Simulation summary

otherwise bare Ge(001)-(2×1), reaction SH* → S* + H* (decomposition of an adsorbed fragment; the group's H moves to a surface Ge atom that is two bonds from its site, and its S atom bonds to a surface Ge atom that is bonded to its site) at the two atoms of one dimer (Ge-SH and Ge-H), 2.56 nm² surface cell by r²SCAN+rVV10 (remark: not checked against measurements) => reaction energy 0.00 eV
dissociation step *N2 → 2 *N on the (110) facet of RuAl terminated by both Al and Ru by r²SCAN+rVV10//rev-vdW-DF2 (remark: not checked against measurements; the slab's lower magnetic state isn't used) => reaction energy (each species adsorbed separately) -1.14 eV
reaction Ni(Me-amd)2* + H* → Ni(Me-amd)* + HMe-amd* on Ni/Si-terminated NiSi(010) (axes b < a < c), HMe-amd: N,N'-dimethylacetamidine, Me-amd: N,N'-dimethylacetamidinate by optB88-vdW//rev-vdW-DF2 (remark: this method puts whole depositions too far uphill; the surface itself rearranges) => reaction energy (each species adsorbed separately) -0.80 eV
reaction Al(CH3CH(CH2)CH3)(acac)* → Al(acac)* + CH3CH(CH2)CH3* on Al/Cu-terminated θ-CuAl2(101), acac: acetylacetonate by optB88-vdW//rev-vdW-DF2 (remark: this method puts whole depositions too far uphill) => reaction energy (each species adsorbed separately) 0.84 eV
reaction Si2H6* + F* → SiH3SiH2* + HF* on Si-terminated IrSi(011) (axes b < a < c) precovered with 5.1 F per nm², surface cell area 1.57 nm² by optB88-vdW//rev-vdW-DF2 (remark: not checked against measurements; an adsorbed state may be short-lived; it may split as it lands; the surface itself rearranges; the layer rearranges into a higher form than its reference, and a lower one may exist; a bond is so stretched that an adsorbate may be little more than its pieces) => reaction energy (each species adsorbed separately) -0.91 eV
HCOOH* → HCOO* + H* on Mo(110) precovered with 10.7 CO/nm², surface cell area 1.12 nm² by optB88-vdW//rev-vdW-DF2 (remark: not checked against measurements) => reaction energy (each species adsorbed separately) -0.89 eV
H loss from cyclo[CH2CH2CHCHCH2CHCHCH]* to the surface, giving cyclo[CH2CHCHCH2CHCHCHCH]* + H*, on Rh(100) by r²SCAN+rVV10//rev-vdW-DF2 (remark: not checked against measurements) => reaction energy (each species adsorbed separately) -0.73 eV
a-La2O3, reaction La-O + NH3 → La-NH2 + H-O of one molecule with one La-O bond, at one 3.6 Å bond picked for a low transition state and for a low product, with the attacked La bonded to 6 O, and the leaving O to 4 La at angles of 75°, 89°, 133° and 148° to the bond by r²SCAN+rVV10 (remark: this method missed its lab check on reaction energies; a learned potential made the glass; other bonds change too; the search is unsure in glasses with a metal; the molecule falls apart with no barrier; the attacked bond doesn't fully break; counted from a lower form of the glass) => reaction energy (from the free gas and the empty glass, negative if favourable) -0.95 eV
the reaction AlH(CH3)2* → AlH(CH3)* + CH3* on Al-terminated Ni2Al3(10-11) by rev-vdW-DF2 (remark: this method puts whole depositions too far uphill) => reaction energy (each species adsorbed separately) -0.46 eV
the reaction NiCl2* → NiCl* + Cl* on Si-terminated NiSi2(111) precovered with 7.8 H per nm², 1.15 nm² cell by RPBE//rev-vdW-DF2 (remark: this method puts whole depositions too far uphill; the layer rearranges into a higher form than its reference, and a lower one may exist; it may split as it lands; an adsorbed state may be short-lived) => reaction energy (each species adsorbed separately) -0.30 eV
a-Al2SiO5, reaction Si-O + HCl → Si-Cl + H-O of one molecule with one Si-O bond, one representative 1.59 Å Si–O bond in a 143° Si–O–Al linkage, with 4 O ligands on the attacked Si and 1 Si and 1 Al on the leaving O by r²SCAN+rVV10 (remark: this method missed its lab check on reaction energies; a learned potential made the glass; the search is unsure in glasses with a metal; the molecule splits at another bond first) => reaction energy (from the free gas and the empty glass, negative if favourable) 1.39 eV
amorphous silicon oxycarbide with 9% C and no H (modelled as Si42C10O64), reaction Si-O + HBr → Si-Br + H-O of one molecule with one Si-O bond, at one 1.65 Å bond picked for a low transition state, with the attacked Si bonded to 3 O and 1 C, and the leaving O to 2 Si at an angle of 92° to the bond by rev-vdW-DF2 on r²SCAN+rVV10 geometries (remark: the same calculation in r2SCAN+rVV10 missed its lab check on reaction energies; the glass is a bond-switching model) => reaction energy (from the free gas and the empty glass, negative if favourable) -0.26 eV
reaction H2* → 2 H* on Si-terminated MnP-type RhSi(011) (axes b < a < c) precovered with 8.8 Cl per nm², surface cell area 1.58 nm² by optB88-vdW//rev-vdW-DF2 (remark: not checked against measurements) => reaction energy (each species adsorbed separately) -0.47 eV
reaction Mo((CH3)3CN)2(N(CH3)2)* → Mo((CH3)3CN)(N(CH3)2)* + (CH3)3CN* on Mo/Si-terminated tetragonal MoSi2(110) by optB88-vdW//rev-vdW-DF2 (remark: this method puts whole depositions too far uphill) => reaction energy (each species adsorbed separately) -0.77 eV
the reaction cyclo[C(CH3)CH2CH2CHCH]* → MeCpH* + H* on Hf/N-terminated HfN(100), MeCpH: 1-methylcyclopentadiene by rev-vdW-DF2 (remark: not checked against measurements) => reaction energy (each species adsorbed separately) 0.06 eV
CF3CO* → CCF3* + O* on Ir(111) precovered with 5.8 O/nm², surface cell area 1.03 nm² by optB88-vdW//rev-vdW-DF2 (remark: not checked against measurements) => reaction energy (each species adsorbed separately) 0.27 eV
the reaction AlH(CH3)2* → Al(CH3)2* + H* on Al-terminated Al3Ti(110) precovered with 3.6 N(CH3)2 per nm², 1.4 nm² cell by rev-vdW-DF2 (remark: this method puts whole depositions too far uphill; the layer rearranges into a higher form than its reference, and a lower one may exist; an adsorbed state may be short-lived; it may split as it lands) => reaction energy (each species adsorbed separately) -0.12 eV
C2H5* → C2H4* + H* on Al/Cu-terminated η2-CuAl(001) (axes b < c < a) by r²SCAN+rVV10//rev-vdW-DF2 (remark: not checked against measurements) => reaction energy (each species adsorbed separately) 0.28 eV
a-InGaZnO4, reaction Zn-O + H2 → Zn-H + H-O of one molecule with one Zn-O bond, single representative site, bond length 2.06 Å, nearest neighbors 5 O for the attacked Zn and 2 Zn and 2 In for the leaving O, whose other bonds lie at 84°, 115° and 138° to the breaking bond by r²SCAN on r²SCAN+rVV10 geometries (remark: the same calculation in r2SCAN+rVV10 missed its lab check on reaction energies; a learned potential made the glass; other bonds change too; the search is unsure in glasses with a metal; reducing the cations instead may be far more favourable) => reaction energy (from the free gas and the empty glass, negative if favourable) 1.22 eV
Si(110):H (1 H per top Si), etch step (*Si)SiF3 + HCl(g) → *SiH + SiClF3(g) (HCl breaking the last Si-Si back bond; once the site has reacted with 2 HF), 1.25 nm² surface cell by rev-vdW-DF2//r²SCAN+rVV10 (remark: not checked against measurements; may include the relief of strain in an etched pit) => reaction energy (from the separated reactants to the separated products) -1.94 eV, reaction energy (from the separated reactants to the adsorbed products, before desorption) -2.21 eV, desorption energy of the gaseous product 0.27 eV
a-Si2N2O (1.7 NH2 nm⁻², 3.4 OH nm⁻², 3.4 NH nm⁻²), etch step (*N)(*O)2Si(OH) + H2O(g) + H2O(g) → (*O)2Si(OH)2 + *NH + H2O(g) (H2O breaking the Si-N back bond, with a second H2O as the proton's relay), Si site, reactant r(Si-O) = 1.62, 1.63, 1.63 Å and r(Si-N) = 1.71 Å, rupture of the 1.71 Å bond, A_cell = 1.18 nm² by HSE06-D3(BJ)//r²SCAN+rVV10 (remark: not checked against measurements; its edge-sharing tetrahedra may be unusually reactive; one patch of a glass that a learned potential made; one site of one small amorphous model; the surface is metastable, as it has a lower form) => reaction energy (from the separated reactants to the separated products) -0.25 eV, reaction energy (from the separated reactants to the adsorbed products, before desorption) -0.84 eV, desorption energy of the gaseous product 0.59 eV
reaction Zr(CH3)I3* → ZrI3* + CH3* on Al-terminated D0₂₃-ZrAl3(110) by optB88-vdW//rev-vdW-DF2 (remark: this method puts whole depositions too far uphill) => reaction energy (each species adsorbed separately) 0.27 eV
HCOOH* → CHOH* + O* step on the (10-15) facet of Ru precovered with 1.2 DMBD per nm², 1.69 nm² cell, dmbd: 2,3-dimethylbutadiene by rev-vdW-DF2 (remark: not checked against measurements; an adsorbed state may be short-lived) => reaction energy (each species adsorbed separately) -0.76 eV
CH2NH2(ads) → CHNH2(ads) + H(ads) on Al-terminated NiAl(100) by r²SCAN+rVV10//rev-vdW-DF2 (remark: not checked against measurements) => reaction energy (each species adsorbed separately) 0.27 eV
amorphous SiO_x (x = 1.75) in a supercell of composition Si40O70, reaction Si-Si + NH3 → Si-NH2 + H-Si of one molecule with one Si-Si bond, for cleavage of one 2.37 Å bond chosen for its low TS energy, with attack on Si bound to 3 O and 1 Si, the leaving-group Si joined to 3 O and 1 Si at 107°, 110° and 112° to the cleaved bond by r²SCAN+rVV10 (remark: this method missed its lab check on reaction energies; the glass is a bond-switching model) => reaction energy (from the free gas and the empty glass, negative if favourable) -0.71 eV
chlorinated α-Al2O3(0001) with 5.1 terminal Cl and 5.1 bridging OH per nm², reaction O-H* + BCl3 → O-BCl2* + HCl (first ligand exchange), 1.37 nm² supercell by r²SCAN+rVV10 (remark: not checked against measurements; other bonds change too) => reaction energy (from the separated reactants to the separated products) 0.94 eV, reaction energy (from the separated reactants to the adsorbed products, before desorption) 0.80 eV, desorption energy of the gaseous product 0.14 eV
surface reaction SiH2Cl2* → SiH2Cl* + Cl* on the silicon-terminated (111) face of C54-phase TiSi2 at an initial CH3CH(CH3)O coverage of 4.4 per nm², surface cell area 1.36 nm² by r²SCAN+rVV10//rev-vdW-DF2 (remark: not checked against measurements; the surface itself rearranges; the layer rearranges into a lower form than its reference; an adsorbed state may be short-lived; the layer rearranges into a higher form than its reference, and a lower one may exist; the layer has a lower arrangement that the search missed; the search may have missed a lower arrangement of the layer) => reaction energy (each species adsorbed separately) 0.61 eV
SiF* + H* → HF* + Si* on Pt(111) by RPBE//rev-vdW-DF2 (remark: not checked against measurements) => reaction energy (each species adsorbed separately) 1.81 eV
GaAs(110) with one OH on each top Ga and one H on each top As, etch step *Ga + *AsH + HF(g) + NH3(g) → *Ga-F + *AsH-H + NH3(g) (HF splitting its H-F bond over Ga and AsH, with NH3 as the proton's relay), 1.35 nm² surface cell by RPBE//r²SCAN+rVV10 (remark: not checked against measurements; other bonds change too; the surface is metastable, as it has a lower form) => reaction energy (from the separated reactants to the separated products) 0.96 eV, reaction energy (from the separated reactants to the adsorbed products, before desorption) 0.69 eV
SiH2I–I bond-breaking step SiH2I2* → SiH2I* + I* on Si-terminated CoSi2(111) with 0.7 iPr-dad nm⁻² preadsorbed, 1.49 nm² cell, iPr-dad: 1,4-diisopropyl-1,4-diazabutadiene by RPBE//rev-vdW-DF2 (remark: not checked against measurements) => reaction energy (each species adsorbed separately) -1.14 eV
a-Hf2Si2O5N2, reaction Si-O + HBr → Si-Br + H-O of one molecule with one Si-O bond, one representative site, d(Si–O) = 1.67 Å, ∠Si–O–Si = 129°, attacked Si bound to 2 O + 2 N, leaving O to 2 Si by r²SCAN on r²SCAN+rVV10 geometries (remark: the same calculation in r2SCAN+rVV10 missed its lab check on reaction energies; a learned potential made the glass; other bonds change too; the search is unsure in glasses with a metal) => reaction energy (from the free gas and the empty glass, negative if favourable) 1.71 eV
SiF3CH3(ads) → SiF2CH3(ads) + F(ads) on Si-terminated Mo5Si3(110) by RPBE//rev-vdW-DF2 (remark: not checked against measurements) => reaction energy (each species adsorbed separately) 0.24 eV